Simulation summary

At the PBEsol level, a nanosheet of CuSn3O4 (copper tin oxide) (uniaxial strain ε_yy = +3%, y in-plane and ⊥ shortest lattice vector) shows a spin polarization near the Fermi level of 10.35 %, a largest on-site spin moment of 0.288 μB, an E_strain of 6.881 meV per atom and an in-plane uniaxial stress (+ tensile, − compressive) of 2.128 N/m.

At the WC level, TiYAl2O6 (titanium yttrium aluminum oxide) (space group P-3m1, No. 164) (+4.5% [1-100]/[0001] shear strain) shows a spin polarization near the Fermi level of 100 % and a largest on-site spin moment of 0.911 μB.

According to optB86b-vdW, HfVTi2O8 (hafnium vanadium titanium oxide) (space group Cmm2, No. 35) (ε_biax = -1% in the (100) plane) (remark: doubtful) has a spin polarization near the Fermi level of 91.42 %.

At the PBEsol level, DyNbS4 (space group I-4m2) (at 1 GPa) shows a spin polarization near the Fermi level of -92.67 % and a largest on-site spin moment of 4.785 μB.

According to r²SCAN, HfNb2VO8 (space group Cmmm) (-0.8% uniaxial strain along [001]) has a spin polarization near the Fermi level of 81.24 % and a largest on-site spin moment of 1.845 μB.

According to PBE, Co (space group Fm-3m) (remark: doubtful) has a spin polarization near the Fermi level of -72.81 %.

At the PBEsol level, the Fe-Pt-Ni compound Fe3PtNi (space group P4mm, No. 99) (under uniaxial strain of +1.6% in the [001] direction) shows a spin polarization near the Fermi level of -42.72 %, a largest on-site spin moment of 2.761 μB and a uniaxial stress (tension positive) of 2.009 GPa.

At the LDA level, Sc2MnS4Cl2 (space group I4/mmm) (+2.25% shear strain between [110] and [001]) (remark: doubtful: the average over energy may be far from the value at the Fermi level itself, and can even change the other way) shows a spin polarization near the Fermi level of 85.78 %.